Computed values

HSE06 on r²SCAN geometries gives a Ga atom (bonded to 5 O; 3.50 Å from the defect) at interstitial H (charge -1; as H on metal; nearest metals Ga at 1.7 Å, In at 1.9 Å, In at 2.4 Å, Ga at 2.9 Å and Ga at 3.4 Å) in a-InGaO (In:Ga = 1:2) (remark: such values missed their lab check; a learned potential made the glass; usually not the lowest form at this charge) a quadrupole coupling C_Q of ⁷¹Ga of 13.5 MHz. r²SCAN+rVV10 predicts that polar orthorhombic (Pca21) Hf0.5Zr0.5O2 with Al on 3.12% of the cation sites, Gd on 3.12% of the cation sites and compensating vacancies on 1.56% of the O sites (stress-free, one quasi-random Hf15Zr15AlGdO63 cell, uniform polarization reversal with the polar and spacer layers swapping roles) has a mean travel of the anions relative to the cations of 0.513 Å and an effective charge of an anion over its travel of -1.95 e. DD-PBE0 on HSE06 geometries predicts that S(C)–Be(Si) in 4H-carborundum in P6_3mc (4H polytype, charge +1, spin 1/2, on the hexagonal site of Si and the quasi-cubic site of C, about C1 symmetry, nucleus: Si with 4 C at 1.87 to 1.90 Å, 1.87 Å from the atom with the most spin) has a net spin on the atom (in its Voronoi cell) of 0.007 electrons. DFT-r2SCAN gives a Ga atom (neighbours O at 1.80, 1.84, 1.85 and 1.91 Å; nearest metal In at 3.11 Å; 3.76 Å from the defect) at interstitial H (charge +1; as a hydroxyl; nearest metals Ga at 2.4 Å, Ga at 2.6 Å, In at 2.8 Å, In at 3.1 Å and Zn at 3.3 Å) in amorphous InGaZnO4 of low density (5.24 g/cm³) (remark: not checked against measurements; a learned potential made the glass; includes a lasting rearrangement of the glass; without the cell's charged background, about 0.2 eV higher per unit of positive charge; with the core hole its sign may differ) an initial-state Ga 1s binding-energy shift (relative to its element's mean in the defect-free film) of 0.29 eV and an initial-state Ga 1s binding-energy shift (relative to the same atom without the defect) of 0.53 eV. DFT-HSE06 gives Zr(Hf)–Zr(Hf) in monoclinic hafnium dioxide (M_tot = 0 μ_B at q = 0, M_tot = 1 μ_B at q = -1) (remark: the host also self-traps holes; such energies were too low in their lab check) a vertical emission energy if radiative (hole capture at charge -1) of 4.57 eV. PBEsol on HSE06 geometries predicts that the model's 51 O atoms bonded to three Al in the amorphous Al2O3 in a stack of amorphous HfO2/amorphous Al2O3 heterostructure (remark: atoms' shifts narrowly missed their lab check; one small model of the interface) has a mean initial-state O 1s binding-energy shift (relative to the mean line inside the amorphous Al2O3) of 0.01 eV, a lowest initial-state O 1s binding-energy shift (relative to the mean line inside the amorphous Al2O3) of -0.87 eV and a highest initial-state O 1s binding-energy shift (relative to the mean line inside the amorphous Al2O3) of 0.81 eV. harmonic transition-state theory on RPBE//rev-vdW-DF2 gives the reaction HCOOH* → HCO* + OH* on Mo(321) precovered with 10.8 F per nm² (1.11 nm² cell) (remark: the reactant is unbound in this method, so this means little) a log10 of the forward rate constant in s⁻¹ (200 °C) of 1.6, a log10 of the forward rate constant in s⁻¹ (300 °C) of 3.4 and a log10 of the forward rate constant in s⁻¹ (400 °C) of 4.6. rev-vdW-DF2 on r²SCAN+rVV10 geometries gives the reaction Si-C + H2 → Si-H + H-C of one molecule with one Si-C bond in amorphous hydrogenated silicon carbonitride (a-SiCN:H) containing 21 at.% hydrogen (Si46N32C26H28 model) (at one bond of length 2.03 Å chosen for a low saddle-point energy, nearest neighbours 2 N and 2 C for the attacked Si and 4 Si for the leaving C (at 112°, 121° and 131° relative to the bond)) (remark: not checked against measurements; the glass is a bond-switching model; this glass's gap and easiest reactions may be those of defects) an energy of the molecule beside the bond before it reacts (relative to the free gas and the empty glass) of 0.08 eV.